Computed values

In2O3 (Ia-3) with Se on 4.17% of the O sites (1.9×10²¹ cm⁻³), periodic array of neutral dopants, at the undoped r2SCAN lattice, no spin-orbit coupling / r2SCAN (remark: not checked against measurements) / computed mean energy of the Se p in-gap level relative to the valence band maximum: 0.51 eV / computed lower edge of the Se p gap level relative to the VBM: 0.14 eV / computed top of the Se p level in the gap, above the valence band edge: 0.77 eV / occupation of the Se p level between the VBM and CBM: 100 % / Se share of the in-gap Se p level: 28 %